Simulation summary

Within transition-state theory on ωB97M-V//r²SCAN+rVV10, the reaction O-H* + MoO2Cl2 → O-MoO2Cl* + HCl at a full inhibitor layer of butyl(dimethylamino)dimethylsilane (bound by SiMe2(nBu)(NMe2) + H* → SiC6H15* + C2H7N; 2.1 per nm²) on amorphous SiO2 with 4.1 OH per nm² (1.45 nm² cell, gas at 10 Pa) (remark: not checked against measurements; one patch of a glass that a learned potential made; the slab has a lower form; with estimated vibrations) is found to have an Arrhenius activation energy of the reaction from the adsorbed state at 400 °C of 0.91 eV, a log10 of the rate constant from the adsorbed state in s⁻¹ at 400 °C of 5.5, a log k_b (base 10, backward reaction, s⁻¹) at 400 °C of 9.8 and a log10 of the fraction of impinging molecules that react at 400 °C of -7.8.
The reaction C4H10O3P* + H2 → BuPO3H2 + H* at a full inhibitor layer of butylphosphonic acid (bound by BuPO3H2 → PC4H10O3* + ½ H2; 5.4 per nm²) on clean Cu(111) (1.48 nm² supercell, gas pressure 10 Pa) was studied in transition-state theory on r²SCAN+rVV10 (remark: this method missed its lab check on layers' densities and losses; includes a rearrangement of the surface; other bonds change too; the saddle may be that of another motion; the top comes before the co-reactant splits), where its Arrhenius activation energy of the reaction from the adsorbed state at 250 °C equals 0.97 eV, its log10 of the prefactor of the reaction from the adsorbed state in s⁻¹ at 250 °C equals 9.3 and its log10 of the rate constant from the adsorbed state in s⁻¹ at 250 °C equals -0.1.
Within transition-state theory on optB88-vdW//r²SCAN+rVV10, the reaction Ru(tmm)(CO)3 → C7H5O3Ru* + H* (by C-H scission; Ru(tmm)(CO)3 = tricarbonyl(trimethylenemethane)ruthenium) at a full inhibitor layer of butylamine (bound by BuNH2 → C4H10N* + ½ H2; 2.5 per nm²) on bare Ru(0001) (1.57 nm² cell, gas at 10 Pa) (remark: not checked against measurements; the inhibitors move aside, over an unknown barrier; with estimated vibrations) is found to have an Arrhenius activation energy of the reaction from the adsorbed state at 250 °C of 0.59 eV, a log10 of the rate constant from the adsorbed state in s⁻¹ at 250 °C of 6.8, a log k_b (base 10, backward reaction, s⁻¹) at 250 °C of 9.0 and a log10 of the fraction of impinging molecules that react at 250 °C of -4.1.
Within transition-state theory on r²SCAN+rVV10, the reaction [C4H9S]* + MoCl5 → Cl* + [C4H9S]MoCl4 at a full inhibitor layer of butanethiol (bound by BuSH → C4H9S* + ½ H2; 5.6 per nm²), less one molecule per cell, on bare TiN(100) (1.78 nm² cell, gas at 10 Pa) (remark: not checked against measurements; from a constrained structure, not a true saddle; the adsorbed precursor is ionized, so this holds only at about one per cell; the reference layer relaxed to a lower form; the top may be a constrained point on the way into the layer; with estimated vibrations) is found to have an Arrhenius activation energy of the reaction from the adsorbed state at 400 °C of 0.62 eV, a log10 of the prefactor of the reaction from the adsorbed state in s⁻¹ at 400 °C of 12.2 and a log10 of the rate constant from the adsorbed state in s⁻¹ at 400 °C of 7.5.
Within transition-state theory on rev-vdW-DF2//r²SCAN+rVV10, the reaction N-H* + AlMe2(OiPr) → N-AlMe2* + iPrOH (AlMe2(OiPr) = isopropoxodimethylaluminium) on amorphous Si3N4 with 4.3 NH2 and 4.3 NH per nm² (1.16 nm² cell, gas at 10 Pa) (remark: this method missed its lab check on sticking probabilities; a lower path may exist; its edge-sharing tetrahedra may be unusually reactive; one patch of a glass that a learned potential made; the slab has a lower form) is found to have an Arrhenius activation energy of the reaction from the adsorbed state at 250 °C of 0.50 eV, a log10 of the rate constant from the adsorbed state in s⁻¹ at 250 °C of 7.7, a log k_b (base 10, backward reaction, s⁻¹) at 250 °C of 10.6 and a log10 of the fraction of impinging molecules that react at 250 °C of 0.0.
Within transition-state theory on ωB97M-V//r²SCAN+rVV10, the reaction [C4H9S]* + Hf(MeCp)2Me2 → Me* + [C4H9S]Hf(MeCp)2Me (Hf(MeCp)2Me2 = dimethylbis(methylcyclopentadienyl)hafnium) at a full inhibitor layer of butanethiol (bound by BuSH + OH* → C4H9S* + H2O; 3.3 per nm²) on amorphous HfO2 with 6.7 OH per nm² (1.19 nm² cell, gas at 10 Pa) (remark: not checked against measurements; an unconfirmed saddle; one patch of a glass that a learned potential made; with estimated vibrations) is found to have an Arrhenius activation energy of the reaction from the adsorbed state at 250 °C of 1.28 eV, a log10 of the rate constant from the adsorbed state in s⁻¹ at 250 °C of -1.4 and a log10 of the fraction of impinging molecules that react at 250 °C of -11.6.
Within transition-state theory on optB88-vdW//r²SCAN+rVV10, the reaction Mo(MeCp)(CO)2(NO) → Mo(MeCp)(CO)(NO)* + CO (Mo(MeCp)(CO)2(NO) = dicarbonyl(methylcyclopentadienyl)(nitrosyl)molybdenum) at a full inhibitor layer of bis(dimethylamino)dimethylsilane (bound by SiMe2(NMe2)2 + H* → SiC4H12N* + C2H7N; 1.8 per nm²), less one molecule per cell, on amorphous Al2O3 surface bearing 7.2 OH groups per nm² (1.11 nm² supercell, gas pressure 10 Pa) (remark: not checked against measurements; an unconfirmed saddle; one patch of a glass that a learned potential made; the slab has a lower form; with estimated vibrations) is found to have an Arrhenius activation energy of the reaction from the adsorbed state at 250 °C of 1.35 eV, a log10 of the rate constant from the adsorbed state in s⁻¹ at 250 °C of 0.1, a log k_b (base 10, backward reaction, s⁻¹) at 250 °C of 5.8 and a log10 of the fraction of impinging molecules that react at 250 °C of -7.9.
The reaction Hf(NMe2)4 → C8H23HfN4* + H* (by C-H scission; Hf(NMe2)4 = tetrakis(dimethylamido)hafnium) at a full inhibitor layer of butanethiol (bound by BuSH → C4H9S* + ½ H2; 6.1 per nm²), less one molecule per cell, on clean Co(0001) (1.47 nm² supercell, gas pressure 10 Pa) was studied in transition-state theory on rev-vdW-DF2//r²SCAN+rVV10 (remark: not checked against measurements; a surface atom is drawn up, over an unknown barrier; from a constrained structure, not a true saddle; with estimated vibrations), where its Arrhenius activation energy of the reaction from the adsorbed state at 250 °C equals 3.70 eV, its log10 of the rate constant from the adsorbed state in s⁻¹ at 250 °C equals -25.8 and its log10 of the fraction of impinging molecules that react at 250 °C equals -41.3.
The reaction [C4H9S]* + Ru(tmm)(CO)3 → [C4H9S]Ru(tmm)(CO)2* + CO (Ru(tmm)(CO)3 = tricarbonyl(trimethylenemethane)ruthenium) at a full inhibitor layer of butanethiol (bound by BuSH + OH* → C4H9S* + H2O; 3.8 per nm²), less one molecule per cell, on disordered RuO2 layer on Ru(0001), with 3.8 OH per nm² (a model of ruthenium's native oxide) (1.57 nm² supercell, gas pressure 10 Pa) was studied in transition-state theory on rev-vdW-DF2//r²SCAN+rVV10 (remark: not checked against measurements; an unconfirmed saddle; its electronic state is in doubt; one patch of a glass that a learned potential made; the reference layer relaxed to a lower form; with estimated vibrations), where its Arrhenius activation energy of the reaction from the adsorbed state at 250 °C equals 2.03 eV, its log10 of the rate constant from the adsorbed state in s⁻¹ at 250 °C equals -7.1, its log k_b (base 10, backward reaction, s⁻¹) at 250 °C equals 5.4 and its log10 of the fraction of impinging molecules that react at 250 °C equals -20.9.
The reaction Hf(NMe2)4 → C8H23HfN4* + H* (by C-H scission; Hf(NMe2)4 = tetrakis(dimethylamido)hafnium) at a full inhibitor layer of trimethoxy(phenyl)silane (bound by SiPh(OMe)3 → SiC9H13O3* + ½ H2; 1.3 per nm²), less one molecule per cell, on clean W(110) (1.48 nm² supercell, gas pressure 10 Pa) was studied in transition-state theory on rev-vdW-DF2//r²SCAN+rVV10 (remark: not checked against measurements; with estimated vibrations), where its Arrhenius activation energy of the reaction from the adsorbed state at 250 °C equals 0.35 eV, its log10 of the rate constant from the adsorbed state in s⁻¹ at 250 °C equals 9.7, its log k_b (base 10, backward reaction, s⁻¹) at 250 °C equals -0.5 and its log10 of the fraction of impinging molecules that react at 250 °C equals 0.0.
The reaction [C5H14NSi]* + HfCl4 → Cl* + [C5H14NSi]HfCl3* at a full inhibitor layer of (dimethylamino)trimethylsilane (bound by SiMe3(NMe2) → SiC5H14N* + ½ H2; 1.8 per nm²) on clean Pt(111) (1.67 nm² supercell, gas pressure 10 Pa) was studied in transition-state theory on r²SCAN+rVV10 (remark: not checked against measurements; from a constrained structure, not a true saddle; the top may be a constrained point on the way into the layer; with estimated vibrations), where its Arrhenius activation energy of the reaction from the adsorbed state at 250 °C equals 0.30 eV, its log10 of the prefactor of the reaction from the adsorbed state in s⁻¹ at 250 °C equals 12.1, its log10 of the rate constant from the adsorbed state in s⁻¹ at 250 °C equals 9.2, its log k_b (base 10, backward reaction, s⁻¹) at 250 °C equals 2.9 and its base-10 logarithm of the per-site forward rate in s⁻¹ at 250 °C, assuming no reverse reaction equals 0.7.
The reaction SiH2(NEt2)2 → SiH(NEt2)2* + H* (SiH2(NEt2)2 = bis(diethylamino)silane) at a full inhibitor layer of (dimethylamino)trimethylsilane (bound by SiMe3(NMe2) → SiC5H14N* + ½ H2; 2.0 per nm²) on bare Mo(110) (1.54 nm² cell, gas at 10 Pa) was studied in transition-state theory on r²SCAN+rVV10 (remark: not checked against measurements; from a constrained structure, not a true saddle; the inhibitors move aside, over an unknown barrier; the top may be a constrained point on the way into the layer; with estimated vibrations), where its Arrhenius activation energy of the reaction from the adsorbed state at 250 °C equals 0.61 eV, its log10 of the prefactor of the reaction from the adsorbed state in s⁻¹ at 250 °C equals 12.1, its log10 of the rate constant from the adsorbed state in s⁻¹ at 250 °C equals 6.2, its log k_b (base 10, backward reaction, s⁻¹) at 250 °C equals -4.6 and its log10 of the fraction of impinging molecules that react at 250 °C equals -8.1.
Within transition-state theory on rev-vdW-DF2//r²SCAN+rVV10, the reaction Mo(CO)6 → Mo(CO)5* + CO on dimerized Si(100)-(2×1) surface saturated with one Cl atom per dimer atom (1.18 nm² supercell, gas pressure 10 Pa) (remark: this method missed its lab check on sticking probabilities) is found to have an Arrhenius activation energy of the reaction from the adsorbed state at 250 °C of 1.54 eV, a log10 of the rate constant from the adsorbed state in s⁻¹ at 250 °C of -1.3, a log k_b (base 10, backward reaction, s⁻¹) at 250 °C of 7.7 and a log10 of the fraction of impinging molecules that react at 250 °C of -16.1.
The reaction MoOF5* + H2 → MoHOF4* + HF on amorphous TiO2 with 4.1 OH per nm², carrying the product of O-H* + MoF6 → O-MoF5* + HF (with that O pulled off the surface in the product's settled form) (1.46 nm² cell, gas at 10 Pa) was studied in transition-state theory on r²SCAN+rVV10 (remark: not checked against measurements; one patch of a glass that a learned potential made; the adsorbed and transition states count from slightly different forms of the surface; the precursor's own reaction is doubtful; the reference surface relaxed to a lower form; the surface rearranged as it relaxed), where its Arrhenius activation energy of the reaction from the adsorbed state at 250 °C equals 1.54 eV, its log10 of the prefactor of the reaction from the adsorbed state in s⁻¹ at 250 °C equals 9.3 and its log10 of the rate constant from the adsorbed state in s⁻¹ at 250 °C equals -5.6.
The reaction N-H* + Ru(cymene)(chd) → N-Ru(cymene)(chd·H)* (Ru(cymene)(chd) = (1,3-cyclohexadiene)(p-cymene)ruthenium) on AlN(0001) with 3/4 ML NH2 and 1/4 ML NH3 on the top-layer Al atoms (1.00 nm² supercell, gas pressure 10 Pa) was studied in transition-state theory on rev-vdW-DF2//r²SCAN+rVV10 (remark: this method missed its lab check on sticking probabilities; a higher saddle may lie on the way; a lower path may exist; crowded by its periodic images; the polar slab has an unscreened field), where its Arrhenius activation energy of the reaction from the adsorbed state at 250 °C equals 2.18 eV, its log10 of the rate constant from the adsorbed state in s⁻¹ at 250 °C equals -9.1 and its base-10 logarithm of the per-site forward rate in s⁻¹ at 250 °C, assuming no reverse reaction equals -16.3.
Within transition-state theory on rev-vdW-DF2//r²SCAN+rVV10, the reaction O-H* + Mo(NMe2)4 → O-Mo(NMe2)3* + HNMe2 (Mo(NMe2)4 = tetrakis(dimethylamido)molybdenum) on amorphous MoO3 with 4.1 × 10¹⁴ OH/cm² (model of Mo native oxide) (1.46 nm² supercell, gas pressure 10 Pa) (remark: this method missed its lab check on sticking probabilities; a higher saddle may lie on the way; a structure isn't fully relaxed; an unconfirmed saddle; one patch of a glass that a learned potential made) is found to have an Arrhenius activation energy of the reaction from the adsorbed state at 250 °C of 0.74 eV, a log10 of the rate constant from the adsorbed state in s⁻¹ at 250 °C of 4.6 and a log10 of the fraction of impinging molecules that react at 250 °C of 0.0.